First-principles data

Co9 Ga3 Ge2 Nb5 in No. 119 was studied in DFT (r2SCAN), where its V/N equals 13 Å3/atom.
Co1 Cu1 Lu1 O5 Sr1 in No. 99 was studied in r2SCAN+rVV10, where its V/N equals 12 Å3/atom.
Within r2SCAN+rVV10, C6 Sb2 Se5 Sr2 in No. 166 is found to have a V/N of 22 Å3/atom.
Mn4 N5 P1 in No. 5 was studied in DFT (r2SCAN), where its V/N equals 11 Å3/atom.